Simulation summary

PBEsol gives Nb2ZrC2 (space group Immm) a lowest zone-centre optic mode frequency (negative when imaginary) of 169.6 1/cm, an e-ph coupling constant of 0.271 and a mean free path le of conduction electrons at 300 K of 10.87 nm.

LDA gives Ge3Si2C (space group P3m1) (+1% biaxial strain in the (10-10) plane) a lowest zone-centre optic mode frequency (negative when imaginary) of 75.39 1/cm.

SevenNet-0 (machine-learned potential) gives CaSrF2Br2 (space group P-1) a lowest zone-centre optic mode frequency (negative when imaginary) of 46.82 1/cm.

r2SCAN predicts that TiLi2Na2O4 (space group C2/m) (cell parameters taken from Na2Li2HfO4) has a lowest zone-centre optic mode frequency (negative when imaginary) of -237.3 1/cm, an ε∞ (isotropic average) of 3.423 and a polarization-averaged long-wavelength refractive index of 1.850.